DFT results

Randomly placed Pd atoms on Si sites in Pd2Si (P-62m) (12.2 per 100 lattice sites, or 37% of the Si sites, atoms at rest, averaged over directions) was studied in r²SCAN + Kubo-Greenwood on PBEsol geometries (remark: not checked against measurements; part may come from the host's own distortion; the lattice partly rebuilt itself on relaxing; a cell changed shape, which a film might not allow), where its residual (zero-temperature) resistivity equals 78.9 μΩ cm and its concentration-normalised residual resistivity of the defects equals 6.5 μΩ cm per % of sites.
Within LDA + Kubo-Greenwood on PBEsol geometries, amorphous-phase Cu₆₅Al₃₅ (prepared by melt quenching, static atoms) (remark: the same calculation in r2SCAN missed its lab check on glasses; one sample is partly crystalline; a learned potential made the glass) is found to have a ρ(T → 0) of 69.0 μΩ cm.
Within PBEsol + Kubo-Greenwood, random substitution of aluminum by ruthenium in RuAl (Pm3̄m, cubic) (Al-site fraction 6%, overall site fraction 2.8/100, no phonons, direction-averaged) (remark: not checked against measurements; run without spin, though such a defect may be magnetic) is found to have a residual (zero-temperature) resistivity of 24.4 μΩ cm and a concentration-normalised residual resistivity of the defects of 8.6 μΩ cm per % of sites.
O atoms dispersed at random in the lattice interstices of TiSi₂ (Fddd, orthorhombic) (N_defects/N_sites = 6.2/100, static ions, directional average) was studied in PBEsol + Kubo-Greenwood (remark: not checked against measurements; the interstitials may not be on their most stable site; another site could change it twofold or more), where its residual (zero-temperature) resistivity equals 136 μΩ cm and its concentration-normalised residual resistivity of the defects equals 22 μΩ cm per % of sites.
Random substitution of carbon by chlorine in TaC (Fm3̄m, cubic) (C-site fraction 6%, overall site fraction 2.9/100, no phonons, direction-averaged) was studied in PBEsol + Kubo-Greenwood (remark: not checked against measurements), where its residual (zero-temperature) resistivity equals 43.0 μΩ cm and its concentration-normalised residual resistivity of the defects equals 15 μΩ cm per % of sites.
H atoms dispersed at random in the lattice interstices of Co (P6₃/mmc, hexagonal) (3.1 defects per 100 lattice sites, initialized ferromagnetically, no phonons, orientationally averaged, Mott two-current model without spin mixing) was studied in LDA + Kubo-Greenwood on PBEsol geometries (remark: not checked against measurements; the extrapolation to zero broadening is over 20% unsure; may be somewhat high, as the method gives the perfect crystal a resistivity too; spin mixing could raise it; functionals differ widely on it), where its residual (zero-temperature) resistivity equals 3.1 μΩ cm and its concentration-normalised residual resistivity of the defects equals 0.99 μΩ cm per % of sites.
Within LDA + Kubo-Greenwood on PBEsol geometries, randomly placed Si atoms on Ta sites in TaSi2 (P6222) (3.2 per 100 lattice sites, or 10% of the Ta sites, atoms at rest, averaged over directions) (remark: not checked against measurements; many defects may have changed form on relaxing) is found to have a residual (zero-temperature) resistivity of 146 μΩ cm and a concentration-normalised residual resistivity of the defects of 46 μΩ cm per % of sites.
Randomly located silicon vacancy defects (V_Si) in Ti₅Si₃ (P6₃/mcm, hexagonal) (Si-site fraction 17%, overall site fraction 6.2/100, no phonons, direction-averaged) was studied in LDA + Kubo-Greenwood on PBEsol geometries (remark: not checked against measurements; may be somewhat high, as the method gives the perfect crystal a resistivity too; the host has few or slow carriers, so it may be off severalfold; run without spin, though such a defect may be magnetic), where its residual (zero-temperature) resistivity equals 140 μΩ cm and its concentration-normalised residual resistivity of the defects equals 22 μΩ cm per % of sites.
Within PBEsol + Kubo-Greenwood, random substitution of nitrogen by hydrogen in TaN (P6̄m2, hexagonal) (N-site fraction 12%, overall site fraction 5.9/100, no phonons, direction-averaged) (remark: not checked against measurements; over 15% unsure, as the sampled cells differ; unreliable and perhaps mostly an artifact, as the method gives even the perfect crystal a sizable resistivity; the host has few or slow carriers, so it may be off severalfold) is found to have a residual (zero-temperature) resistivity of 634 μΩ cm and a concentration-normalised residual resistivity of the defects of 110 μΩ cm per % of sites.
Randomly placed Mo atoms on Si sites in MoSi2 (I4/mmm) (12.2 per 100 lattice sites, or 18% of the Si sites, atoms at rest, averaged over directions) was studied in PBEsol + Kubo-Greenwood (remark: not checked against measurements; the true value may be far higher, owing to localization; the host has few or slow carriers, so it may be off severalfold; run without spin, though such a defect may be magnetic; a cell changed shape, which a film might not allow), where its residual (zero-temperature) resistivity equals 317 μΩ cm and its concentration-normalised residual resistivity of the defects equals 26 μΩ cm per % of sites.
Antisite disorder in CuAl (C2/m) (long-range order parameter 0.00, where 1 is ordered and 0 random, atoms at rest, averaged over directions) was studied in r²SCAN + Kubo-Greenwood on PBEsol geometries (remark: not checked against measurements; the lattice partly rebuilt itself on relaxing; a cell changed shape, which a film might not allow; not fully relaxed), where its residual (zero-temperature) resistivity equals 61.5 μΩ cm.
N atoms dispersed at random in the lattice interstices of Rh (Fm3̄m, cubic) (N_defects/N_sites = 12.0/100, static ions, directional average) was studied in r²SCAN + Kubo-Greenwood on PBEsol geometries (remark: not checked against measurements), where its residual (zero-temperature) resistivity equals 25.8 μΩ cm and its concentration-normalised residual resistivity of the defects equals 2.1 μΩ cm per % of sites.
Within r²SCAN + Kubo-Greenwood on PBEsol geometries, randomly located cobalt vacancy defects (V_Co) in CoSi₂ (Fm3̄m, cubic) (Co-site fraction 17%, overall site fraction 5.8/100, no phonons, direction-averaged) (remark: not checked against measurements) is found to have a residual (zero-temperature) resistivity of 55.0 μΩ cm and a concentration-normalised residual resistivity of the defects of 9.5 μΩ cm per % of sites.
amorphous-phase Os₂Al₃ (prepared by melt quenching, static atoms) was studied in r²SCAN + Kubo-Greenwood on PBEsol geometries (remark: this method missed its lab check on glasses; the true value may be far higher, owing to localization; a learned potential made the glass), where its ρ(T → 0) equals 319 μΩ cm.
amorphous-phase ZrSi₂ (prepared by melt quenching, static atoms) was studied in LDA + Kubo-Greenwood on PBEsol geometries (remark: the same calculation in r2SCAN missed its lab check on glasses; such Si-rich glasses come out far too low; a learned potential made the glass), where its ρ(T → 0) equals 156 μΩ cm.
Within PBEsol + Kubo-Greenwood, random substitution of tungsten by silicon in WSi₂ (I4/mmm, tetragonal) (W-site fraction 37%, overall site fraction 12.2/100, no phonons, direction-averaged) (remark: not checked against measurements; the host has few or slow carriers, so it may be off severalfold; the lattice partly rebuilt itself on relaxing) is found to have a residual (zero-temperature) resistivity of 176 μΩ cm and a concentration-normalised residual resistivity of the defects of 14 μΩ cm per % of sites.